First-principles data

Compound, Symmetry, Functional, Remark, Result, experiment
Ta6Nb5, C2/m, r2SCAN meta-GGA, -, volume 18.0 Å3/atom, -
Mg(OH)F, Pnma, r2SCAN meta-GGA, -, G 49.6 GPa; Young's modulus 122 GPa; Poisson's coefficient ν 0.23; crystal density 2.79 g/cm³; K 72.7 GPa; universal elastic anisotropy (A_U) 0.35, "Mg(OH)F (phase not stated): density 2.743 g/cm³ (X-ray density, X-ray cell volume)"
PdCu2Ag, Cmmm, r2SCAN meta-GGA, -, absolute value of eQV_zz/h at the copper nucleus 8.22 MHz; highest zero-field quadrupole resonance frequency of the Cu nuclei 4.48 MHz; EFG tensor eigenvalue V_zz for Ag -3.53 ×10²¹ V/m²; Ag quadrupolar asymmetry parameter η_Q 0.40, -
Mg8PtAg2, C2/m, r2SCAN meta-GGA, -, wavelength of the dip in reflectivity 700 nm; minimum reflectance of the dip 69 %, -
Ce6CrSi2S14, P1, r2SCAN meta-GGA, -, hole effective mass m_h* at 25° from [100] 6.5 m_0; hole mass m_h at 13° off the b-axis 8.7 m_0; hole mass along an axis tilted 19° from [101] 15 m_0, -
Ti4TaRu, C2/m, r2SCAN meta-GGA, -, DOS at the Fermi level 1.07 per eV per atom, -
Mg11In13, Cmmm, r2SCAN meta-GGA, -, DOS at the Fermi level 0.36 per eV per atom, -
V2Fe3, I4/mmm, r2SCAN meta-GGA, -, worst-axis resistivity scaling figure of merit ρ_0 × λ 10.6 ×10⁻¹⁶ Ω m²; transport spin polarization P_t 0.0 %, -
Pd2Au, Immm, r2SCAN meta-GGA, -, "volume dependence of the magnetic moment, ∂ln m/∂ln V 0.82; K 173 GPa", -
SrCoAl2, Cmcm, r2SCAN meta-GGA, -, worst-axis resistivity scaling figure of merit ρ_0 × λ 105 ×10⁻¹⁶ Ω m², -
Sc4CuAg, F-43m, r2SCAN meta-GGA, -, interband part of Im ε(ω) at a photon energy of 0.5 eV 69; interband part of Im ε(ω) at a photon energy of 0.75 eV 41; interband part of Im ε(ω) at a photon energy of 1 eV 32; interband part of Im ε(ω) at a photon energy of 1.25 eV 32; interband part of Im ε(ω) at a photon energy of 1.5 eV 21; interband part of Im ε(ω) at a photon energy of 2 eV 23, -
YRh3In2, P-3m1, r2SCAN meta-GGA, -, EFG tensor eigenvalue V_zz for Y -0.37 ×10²¹ V/m²; Y quadrupolar asymmetry parameter η_Q 0.00, -
MnN2F4, C2/m, r2SCAN+U+rVV10, -, stiffness matrix element C11 26.7 GPa; stiffness matrix element C12 3.7 GPa; stiffness matrix element C13 6.5 GPa; stiffness matrix element C22 151 GPa; stiffness matrix element C23 5.9 GPa; stiffness matrix element C33 14.0 GPa, -
LaMg3Al8, P3m1, r2SCAN meta-GGA, -, G 32.6 GPa; Young's modulus 84.4 GPa; Poisson's coefficient ν 0.29; crystal density 3.04 g/cm³; K 68.2 GPa; universal elastic anisotropy (A_U) 0.11, -
Na2CuV2O4F6·2H2O, P21/c, r2SCAN meta-GGA, -, ratio of bulk modulus to shear modulus 1.83; compressional wave velocity 5.10 km/s; S-wave velocity V_S 2.87 km/s; mean sound speed 3.19 km/s; Debye characteristic temperature 436 K; minimum lattice contribution to the thermal conductivity 1.3 W/(m K), -
HfZrMoZn, P4mm, r2SCAN meta-GGA, -, volume-normalized absorption cross section of a small nanosphere in water (400–700 nm) 11 μm²/μm³; volume-normalized absorption cross section of a small nanosphere in water (700–1350 nm) 6.9 μm²/μm³, -
CrCoP, Pnma, r2SCAN meta-GGA, -, chromium 3d occupation number per atom 5.1; barycentre of the filled part of the Cr 3d band referenced to the Fermi energy -2.41 eV; cobalt 3d occupation number per atom 7.9; barycentre of the filled part of the Co 3d band referenced to the Fermi energy -2.44 eV; phosphorus 3p occupation number per atom 3.8; barycentre of the filled part of the P 3p band referenced to the Fermi energy -5.61 eV, -
LaGaSe2, P21/m, r2SCAN+rVV10, -, lanthanum 5d occupation number per atom 1.9; lanthanum 4f occupation number per atom 0.2; occupied La 4f band center relative to the valence band maximum -1.88 eV; gallium 4s occupation number per atom 1.4; occupied Ga 4s band center relative to the valence band maximum -4.98 eV; gallium 4p occupation number per atom 1.5, -
CoGa3, Cmcm, r2SCAN meta-GGA, -, cobalt 3d occupation number per atom 8.0; barycentre of the filled part of the Co 3d band referenced to the Fermi energy -2.01 eV; gallium 4s occupation number per atom 1.1; barycentre of the filled part of the Ga 4s band referenced to the Fermi energy -6.31 eV; gallium 4p occupation number per atom 2.1; barycentre of the filled part of the Ga 4p band referenced to the Fermi energy -4.46 eV, -
NaPu5Br12, C2/m, r2SCAN+rVV10, -, total spin moment M_spin with spin–orbit coupling (SOC) 28.31 μB per formula unit, -
hexagonal terbium indate, P63cm, r2SCAN meta-GGA, 4f levels left out, theoretical band gap E_g 2.59 eV, -
Sr2NiO3F, I4mm, r2SCAN+U, -, Bader volume averaged over Sr sites 15.9 Å3; Bader volume averaged over Ni sites 7.8 Å3; Bader volume averaged over O sites 12.9 Å3; Bader volume averaged over F sites 14.3 Å3, -
Ti2Pd3Sb, C2/m, r2SCAN meta-GGA, -, total magnetic moment per atom 0.25 μB/atom, -
Au8Zn2Si, Immm, r2SCAN meta-GGA, -, Fermi-level DOS projected onto Au 5d orbitals (per eV per Au atom) 0.085; Fermi-level DOS projected onto Zn 3d orbitals (per eV per Zn atom) 0.004; Fermi-level DOS projected onto Si 3p orbitals (per eV per Si atom) 0.39, -
NiCr3O6, R3, r2SCAN+U, -, Bader volume averaged over Ni sites 8.6 Å3; Bader volume averaged over Cr sites 7.4 Å3; Bader volume averaged over O sites 10.9 Å3, -
Mg3Ni2Ga9, Immm, r2SCAN meta-GGA, -, Fermi-level DOS projected onto Ni 3d orbitals (per eV per Ni atom) 0.36; Fermi-level DOS projected onto Ga 4s orbitals (per eV per Ga atom) 0.034; Fermi-level DOS projected onto Ga 4p orbitals (per eV per Ga atom) 0.21, -
V5Mo4Co, P4/mmm, r2SCAN meta-GGA, -, nearest-neighbour V–Co distance 2.57 Å; nearest-neighbour V–Mo distance 2.62 Å, -
Ti2MnSi3, P63/mmc, r2SCAN meta-GGA, -, total magnetic moment per atom 0.00 μB/atom, -
CaRhPdAs2, I-4m2, r2SCAN meta-GGA, -, EFG tensor eigenvalue V_zz for As 11.6 ×10²¹ V/m²; As quadrupolar asymmetry parameter η_Q 0.21; absolute value of eQV_zz/h at the arsenic nucleus 87.4 MHz; highest zero-field quadrupole resonance frequency of the As nuclei 44.0 MHz, -
vanadium trifluoride oxide, P41, r2SCAN meta-GGA, -, nearest-neighbour V–O distance 1.54 Å; nearest-neighbour V–F distance 1.73 Å, -
Na4MoO5, P-1, r2SCAN meta-GGA, -, r2SCAN band gap without spin-orbit coupling 3.28 eV, -
Ca2RhPtP2, Pmc21, r2SCAN meta-GGA, -, interband part of Im ε(ω) at a photon energy of 0.5 eV 19; interband part of Im ε(ω) at a photon energy of 0.75 eV 9.0; interband part of Im ε(ω) at a photon energy of 1 eV 5.9; interband part of Im ε(ω) at a photon energy of 1.25 eV 11; interband part of Im ε(ω) at a photon energy of 1.5 eV 17; interband part of Im ε(ω) at a photon energy of 2 eV 14, -